Simulation summary

AlN in the flat-layer P6_3/mmc-type hexagonal structure (planarity imposed), with Ca on 8.33% and Ti on 8.33% of cation sites, clamped to the wurtzite phase's (0001) plane at +2% biaxial strain, one quasi-random Al40Ca4Ti4N48 cell by r²SCAN+rVV10 → average Bader charge of Al 2.52 e, average Bader charge of Ca 1.36 e, average Bader charge of Ti 2.06 e, average Bader charge of N -2.38 e
(Mg, W)-codoped AlN in the rocksalt structure (6.25% and 2.08% of cation sites, respectively), stress-free, one quasi-random Al44Mg3WN48 cell by r²SCAN+rVV10 → average Bader charge of Al 2.54 e, average Bader charge of Mg 1.72 e, average Bader charge of W 2.67 e, average Bader charge of N -2.49 e
nitrogen-deficient layered hexagonal AlN (no buckling allowed) with Mg at a cation fraction of 18.8% compensated by vacancies at 6.25% of the nitrogen positions, stress-free, one quasi-random Al39Mg9N45 cell by r²SCAN+rVV10 → average Bader charge of Al 2.51 e, average Bader charge of Mg 1.69 e, average Bader charge of N -2.51 e
(Zn, Ge)-codoped AlN in the rocksalt structure (16.7% and 16.7% of cation sites, respectively), stress-free, one quasi-random Al32Zn8Ge8N48 cell by r²SCAN+rVV10 → average Bader charge of Al 2.54 e, average Bader charge of Ge 2.17 e, average Bader charge of Zn 1.22 e, average Bader charge of N -2.25 e
wurtzite Al0.67Sc0.33N with Zn on 2.08% of the cation sites and O on 2.08% of the anion sites, stress-free, one quasi-random Al31Sc16ZnN47O cell by r²SCAN+rVV10 → average Bader charge of Al 2.50 e
antipolar o-HfO2 (Pbca) containing 12.5% Al and 6.25% Si on a cation basis plus compensating V_O on 3.12% of the O sublattice, stress-free, one quasi-random Hf26Al4Si2O62 cell by r²SCAN+rVV10 → average Bader charge of Al 2.60 e, average Bader charge of Hf 2.72 e, average Bader charge of Si 3.30 e, average Bader charge of O -1.42 e
sphalerite-structure AlN:(B,Gd) with 16.7 at.% B and 16.7 at.% Gd relative to all cations, stress-free, one quasi-random Al32B8Gd8N48 cell by r²SCAN+rVV10 → average Bader charge of Al 2.48 e, average Bader charge of Gd 1.88 e, average Bader charge of B 2.21 e, average Bader charge of N -2.34 e
layered hexagonal (held flat) AlN with Zn on 8.33% of the cation sites and Ge on 8.33% of the cation sites, stress-free, one quasi-random Al40Zn4Ge4N48 cell by r²SCAN+rVV10 → average Bader charge of Al 2.52 e, average Bader charge of Zn 1.16 e, average Bader charge of Ge 2.16 e, average Bader charge of N -2.38 e
AlN in the flat-layer P6_3/mmc-type hexagonal structure (planarity imposed), with Li on 8.33% and V on 8.33% of cation sites, stress-free, one quasi-random Al40Li4V4N48 cell by r²SCAN+rVV10 → average Bader charge of Al 2.52 e, average Bader charge of Li 0.87 e, average Bader charge of V 2.02 e, average Bader charge of N -2.34 e
Dy-doped rocksalt AlN with 25% of the cation sites substituted, stress-free, one quasi-random Al36Dy12N48 cell by r²SCAN+rVV10 → average Bader charge of Al 2.50 e, average Bader charge of Dy 1.90 e, average Bader charge of N -2.35 e
AlN in the flat-layer P6_3/mmc-type hexagonal structure (planarity imposed), with Mg on 8.33% and Hf on 8.33% of cation sites, clamped to the wurtzite phase's (0001) plane at +1% biaxial strain, one quasi-random Al40Mg4Hf4N48 cell by r²SCAN+rVV10 → average Bader charge of Al 2.52 e, average Bader charge of Mg 1.70 e, average Bader charge of Hf 2.33 e, average Bader charge of N -2.44 e
sphalerite-structure Al0.75Sc0.25N:(Mg,Si) with 4.17 at.% Mg and 4.17 at.% Si relative to all cations, stress-free, one quasi-random Al32Sc12Si2Mg2N48 cell by r²SCAN+rVV10 → average Bader charge of Al 2.48 e, average Bader charge of Sc 1.86 e, average Bader charge of Mg 1.69 e, average Bader charge of Si 3.12 e, average Bader charge of N -2.32 e
AlN in the flat-layer P6_3/mmc-type hexagonal structure (planarity imposed), with In on 16.7% and La on 16.7% of cation sites, stress-free, one quasi-random Al32In8La8N48 cell by r²SCAN+rVV10 → average Bader charge of Al 2.49 e, average Bader charge of In 1.54 e, average Bader charge of La 1.80 e, average Bader charge of N -2.21 e
zinc blende AlN with B on 12.5% of the cation sites and Gd on 12.5% of the cation sites, stress-free, one quasi-random Al36B6Gd6N48 cell by r²SCAN+rVV10 → average Bader charge of Al 2.48 e, average Bader charge of Gd 1.87 e, average Bader charge of B 2.23 e, average Bader charge of N -2.38 e